First-principles data

Compound, Symmetry, Method, Result
SrPdGe, P21/c, r²SCAN, width of hyperbolic range 0.00 eV; mean interband ε2 from 800 to 2500 nm 28
LiLa2HO3, Immm, r²SCAN, distance to the next valence band 1.12 eV
La5Cu4AuAl15, "I4mm, tetragonal", r²SCAN, plasma frequency 4.03 eV; rms Fermi velocity 6.80 ×10⁵ m/s; resistivity times mean free path 22.4 ×10⁻¹⁶ Ω m²; lowest plasma frequency 3.41 eV; highest plasma frequency 4.30 eV; resistivity times mean free path along best axis 19.8 ×10⁻¹⁶ Ω m²
K4BaP2S8, "Ibam, orthorhombic", r2SCAN+rVV10, energy above hull 0.0 meV/atom; cohesive energy 3.81 eV/atom; density 2.56 g/cm³
Sc5PSe5, C2/m, r²SCAN, computed band gap 0.00 eV
LaRh3Ge2, "P6/mmm, hexagonal", r²SCAN, states at the Fermi level 0.25 per eV per atom
Ba2La3Te6, "C2/m, monoclinic", r2SCAN+rVV10, states at Fermi level with spin-orbit coupling 0.34 per eV per atom
Ba2LaWO6, "P2_1/c, monoclinic", r2SCAN+U, energy above hull 32 meV/atom; density 7.17 g/cm³
Ba2LaPtO6, "Fm-3m, cubic", r²SCAN, site moments (Pt) 0.36 μB; site moments (O) 0.08 μB
Sc2NiIn2Sn4, "Cmmm, orthorhombic", r²SCAN, field gradient Vzz (Sc) -0.12 ×10²¹ V/m²; field gradient's asymmetry (Sc) 0.26; quadrupole coupling size (Sc) 0.646 MHz; highest NQR line (Sc) 0.137 MHz; field gradient Vzz (Ni) -0.56 ×10²¹ V/m²; field gradient's asymmetry (Ni) 0.32
Sr2Ru2GeN, "Immm, orthorhombic", r²SCAN, "electrons per atom (filled shells, Ru 4d) 7.4; band centre from the Fermi level (filled shells, Ru 4d) -2.05 eV; electrons per atom (filled shells, Ge 4s) 1.5; band centre from the Fermi level (filled shells, Ge 4s) -8.97 eV; electrons per atom (filled shells, Ge 4p) 3.1; band centre from the Fermi level (filled shells, Ge 4p) -2.95 eV"
VNi14Al, "P4/mmm, tetragonal", r²SCAN, site moments (V) -0.61 μB; site moments (Al) -0.03 μB